{"compound": "BAs", "system": "Al migration by the interstitial mechanism, zinc-blende, charge +1", "method": "HSE06 hybrid DFT", "remark": "In r2SCAN a form with the displaced host atom further from the guest, or the host further rearranged, lies up to 0.7 eV below the lowest compact form; this method missed its lab check", "ΔEm for three-dimensional migration [eV]": 0.80}
{"compound": "TiO2", "space_group": "I4_1/amd, no. 141", "system": "diffusion of interstitial aluminum, anatase, charge state +3", "method": "r2SCAN meta-GGA", "ΔEm for 3D migration [eV]": 1.09}
{"compound": "HfO2", "space_group": "Pca2_1, no. 29", "system": "diffusion of interstitial indium, polar orthorhombic, charge state +3", "method": "r2SCAN meta-GGA", "remark": "r2SCAN's barrier changed by +0.53 eV from the smaller supercell to the larger, so it may not be converged in the cell's size", "E_mig along [0 0 1] [eV]": 2.17, "two-dimensional migration barrier ΔEm in the (0 1 0) plane (upper limit) [eV]": 2.42, "upper limit on E_mig for 3D diffusion [eV]": 2.80}
{"compound": "Ga2O3", "system": "diffusion of interstitial boron, β-phase, charge state +3", "method": "RPA+ on r2SCAN's orbitals", "remark": "this method missed its lab check", "migration energy Em parallel to [0 1 0] [eV]": 1.18}
{"compound": "SiC", "space_group": "F-43m, no. 216", "system": "diffusion of interstitial phosphorus, 3C, charge state +1, unpaired electrons: 2", "method": "r2SCAN meta-GGA", "remark": "If the spin changes on the way, to 0 unpaired electrons, the barrier in HSE06 could be as low as 2.20 eV", "ΔEm for 3D migration [eV]": 2.35}
{"compound": "AlN", "system": "nitrogen vacancy migration, wurtzite, charge state +3", "method": "RPA+ on r2SCAN's orbitals", "remark": "not checked against measurements", "migration barrier for a nearest-neighbor hop of 3.07 Å [eV]": 3.02}
{"compound": "C49 ZrSi2", "system": "diffusion of interstitial silicon, path: the easiest", "method": "r2SCAN on a learned potential's paths", "migration barrier [eV]": 0.84}
{"compound": "BN", "system": "diffusion of interstitial arsenic, zinc-blende, charge state -1", "method": "CCSD(T) embedded in RPA+", "remark": "this method missed its lab check", "ΔEm for three-dimensional migration [eV]": 6.79}
{"compound": "Si", "system": "diffusion of interstitial indium, diamond-cubic, charge state +1", "method": "r2SCAN meta-GGA", "ΔEm for three-dimensional migration [eV]": 1.03}
{"compound": "In2O3", "space_group": "Ia-3, no. 206", "system": "diffusion of interstitial platinum, bixbyite, charge state +2", "method": "HSE06 hybrid DFT", "remark": "r2SCAN's barrier changed by +0.32 eV from the smaller supercell to the larger, so it may not be converged in the cell's size", "ΔEm for 3D migration [eV]": 1.31}
{"compound": "GaN", "space_group": "P6_3mc, no. 186", "system": "diffusion of interstitial beryllium, wurtzite, charge state +2", "method": "r2SCAN meta-GGA", "energy barrier for migration within the (0 0 1) plane [eV]": 0.82, "upper limit on E_mig for 3D diffusion [eV]": 1.93}
{"compound": "InP", "space_group": "F-43m, no. 216", "system": "diffusion of interstitial vanadium, zinc-blende, charge state +2, unpaired electrons: 3", "method": "HSE06 hybrid DFT", "ΔEm for 3D migration [eV]": 0.95}
{"compound": "GaAs", "space_group": "F-43m", "system": "S migration by the interstitial mechanism, zinc-blende, charge 0", "method": "HSE06 hybrid DFT", "ΔEm for 3D migration [eV]": 0.87}
{"compound": "Sc2O3", "space_group": "Ia-3, no. 206", "system": "diffusion of interstitial bromine, bixbyite, charge state -1", "method": "HSE06 hybrid DFT", "remark": "In r2SCAN a form with the displaced host atom further from the guest, or the host further rearranged, lies up to 1.2 eV below the lowest compact form", "ΔEm for 3D migration [eV]": 1.70}
{"compound": "Co", "space_group": "P6_3/mmc, no. 194", "system": "migration of the Re_Co–Vac_Co pair, hcp", "method": "r2SCAN meta-GGA", "remark": "In r2SCAN this host's supercell distorts by itself, as its close-packed layers shift by about 0.02 Å into pairs, which gains about 0.3 eV", "ΔEm for 3D migration [eV]": 0.81, "highest transition state energy for dopant hopping [eV]": 0.71, "activation energy of diffusion [eV]": 2.65}
{"compound": "Si2N2O", "space_group": "Cmc2_1, no. 36", "system": "diffusion of interstitial tin, orthorhombic, charge state +2", "method": "HSE06 hybrid DFT", "E_mig along [0 0 1] [eV]": 0.97}
{"compound": "TaN", "space_group": "P-6m2", "system": "C migration by the vacancy mechanism, WC-type, on N's site, paired with a vacancy of N", "method": "r2SCAN meta-GGA", "energy barrier for migration within the (0 0 1) plane [eV]": 4.69, "highest transition state energy for dopant hopping [eV]": 4.27, "upper limit on E_mig for 3D diffusion [eV]": 7.48}
{"compound": "YF3", "system": "diffusion of interstitial iron, orthorhombic, charge state +3, unpaired electrons: 5", "method": "HSE06 hybrid DFT", "remark": "this method missed its lab check", "migration energy Em parallel to [0 1 0] [eV]": 1.78}
{"compound": "ZnSe", "space_group": "F-43m, no. 216", "system": "diffusion of interstitial chromium, zinc-blende, charge state +2, unpaired electrons: 4", "method": "HSE06 hybrid DFT", "ΔEm for 3D migration [eV]": 0.76}
{"compound": "ZnO", "system": "diffusion of interstitial nitrogen, wurtzite, charge state +1, unpaired electrons: 2", "method": "CCSD(T) embedded in RPA+", "remark": "this method missed its lab check", "ΔEm for three-dimensional migration [eV]": 2.88}
{"compound": "TaLiO3", "system": "diffusion of interstitial boron, rhombohedral, charge state +3", "method": "CCSD(T) embedded in RPA+", "remark": "this method missed its lab check", "migration energy Em parallel to [1 2 -1] [eV]": 1.22}
{"compound": "GaP", "system": "diffusion of interstitial vanadium, zinc-blende, charge state 0, unpaired electrons: 5", "method": "RPA+ on r2SCAN's orbitals", "ΔEm for three-dimensional migration [eV]": 0.93}
{"compound": "ZnTe", "system": "diffusion of interstitial indium, zinc-blende, charge state +3", "method": "r2SCAN meta-GGA", "remark": "In r2SCAN a form with the displaced host atom further from the guest, or the host further rearranged, lies up to 0.9 eV below the lowest compact form; this method missed its lab check", "ΔEm for three-dimensional migration [eV]": 0.57}
{"compound": "SnO2", "system": "diffusion of interstitial fluorine, rutile, charge state +1", "method": "CCSD(T) embedded in RPA+", "remark": "this method missed its lab check", "migration energy Em parallel to [1 1 0] [eV]": 1.84}
{"compound": "SiGe", "system": "V migration by the interstitial mechanism, ordered zinc-blende, charge +2, unpaired electrons: 3", "method": "RPA+ on r2SCAN's orbitals", "ΔEm for three-dimensional migration [eV]": 1.48}
{"compound": "ZrPdSr2O6", "space_group": "P2_1/c, no. 14", "system": "oxygen vacancy migration, ion charge: -2, path: the easiest", "method": "r2SCAN on a learned potential's paths", "migration barrier [eV]": 0.99}
{"compound": "InGaAs2", "system": "Mg migration by the interstitial mechanism, ordered zinc-blende, charge +2", "method": "RPA+ on r2SCAN's orbitals", "(0 0 1) in-plane migration barrier [eV]": 0.87}
{"compound": "HfSiO4", "space_group": "I4_1/amd, no. 141", "system": "diffusion of interstitial carbon, zircon-type, charge state +4", "method": "r2SCAN meta-GGA", "E_mig along [0 0 1] [eV]": 2.10, "upper limit on E_mig for 3D diffusion [eV]": 2.79}
{"compound": "Bi2OSe2", "space_group": "P4/nmm, no. 129", "system": "diffusion of interstitial bismuth, ion charge: 3, path: the easiest", "method": "HSE06 on a learned potential's paths", "migration barrier [eV]": 1.07}
{"compound": "GaSb", "space_group": "F-43m, no. 216", "system": "diffusion of interstitial lanthanum, zinc-blende, charge state +3", "method": "HSE06 hybrid DFT", "ΔEm for 3D migration [eV]": 1.94}
{"compound": "Al2O3", "system": "Zr migration by the interstitial mechanism, corundum, charge +4", "method": "RPA+ on r2SCAN's orbitals", "remark": "2 of the search's elastic bands or relaxations gave no result, which could hide a lower path; this method missed its lab check", "ΔEm for three-dimensional migration [eV]": 4.42}
{"compound": "Ti2CaO4", "space_group": "Cmcm, no. 63", "system": "calcium vacancy migration, ion charge: 2, path: the easiest", "method": "r2SCAN+U on a learned potential's paths", "migration barrier [eV]": 1.69}